{"formula": "underdense amorphous InGaZnO4 of density 5.24 g/cm³", "case": "O atom (of a hydroxyl; neighbours In at 2.14 Å (which has 5 O), In at 2.16 Å (5 O), Zn at 2.26 Å (5 O); H at 0.984 Å; 0.98 Å from the defect) at interstitial H (charge +1; as a hydroxyl; nearest metals In at 2.6 Å, Zn at 2.6 Å, Ga at 2.7 Å, In at 2.8 Å and Zn at 2.8 Å), broadening of 1 eV, energy axis shifted so the ZnO peak matches experiment", "xc": "r2SCAN with a full core hole", "remark": "not checked against measurements; a learned potential made the glass", "peak cross-section of the O K-edge absorption (1st of 2 peaks) [Mb]": 1.04, "peak cross-section of the O K-edge absorption (2nd of 2 peaks) [Mb]": 1.18}
{"formula": "dried amorphous SiO2 substrate with exposed, strained silicon sites and 1.4 × 10¹⁴ free OH groups per cm²", "case": "Cl atom (in Cl3Si; bonded to Si; one of 3 alike) of reacted SiHCl3 (split into Cl3Si (on O) and H (on Si)), θ = 0.69 nm⁻²", "xc": "HSE06 ΔSCF on r2SCAN+rVV10 geometries", "remark": "not checked against measurements; one small patch, and a learned potential made the glass; the surface is metastable, as it has a lower form; other products may be lower", "core-level Cl 2p3/2 binding-energy shift (relative to Cl bonded to Si in gaseous SiHCl3) [eV]": -0.53}